First-principles data

Formula & Space group & System & expt. & Method & Remark & Static relative permittivity \\
\hline
SrSnO3 & Imma & - & SrSnO3 (Pnma): static permittivity 12 (ceramic) & r2SCAN+D3(BJ) & - & 16.4 \\
BaZnO2 & Cmcm & (010)-plane biaxial strain: +1% & - & DFT-r2SCAN & - & 17.9 \\
B2AsP & P-4m2 & superlattice with 3/3 periodicity & - & DFT-PBEsol & doubtful & 9.7 \\
ZnCd2C3N6 & C2/m & (010) biaxial strain, ε_∥ = +2%, ε_⊥ = 0 & - & DFT-r2SCAN & - & 19.1 \\
KSc2NbO6 & R3 & - & - & DFT-r2SCAN & - & 17.2 \\
Rb4SeSO6 & P3m1 & - & - & r2SCAN+D3(BJ) & - & 6.9 \\
LuIn3O4F4 & P1 & - & - & DFT-r2SCAN & - & 12.1 \\
Ba3In2O6 & I4/mmm & (110)-plane biaxial strain: +1% & - & DFT-PBEsol & - & 31.0 \\
YCuOS & P4/nmm & - & - & DFT-PBEsol & - & 20.8 \\
NaSnAs & P3m1 & - & - & DFT-PBEsol & doubtful & 18.8 \\
10H-SiC & P3m1 & under uniaxial strain of +1% in the [0001] direction & unstrained SiC (phase not stated): static permittivity 9.66 (single crystal, 300 K) & DFT-PBEsol & - & 10.7 \\
CaAg2Te2 & P-3m1 & - & - & DFT (LDA) & doubtful & 15.2 \\
LiAgPb2Br6 & R3 & - & - & DFT-PBEsol & - & 16.6 \\
Na3ClBr2 & P-3m1 & under an applied pressure of 0.5 GPa & - & DFT (LDA) & - & 5.7 \\
BaSr5Si2O10 & Fmm2 & (001)-plane biaxial strain: -3.6% & - & DFT-PBEsol & - & 18.4 \\
MgZnHgO3 & P2/m & under uniaxial strain of -2% in the [001] direction & - & DFT-PBEsol & doubtful & 14.9 \\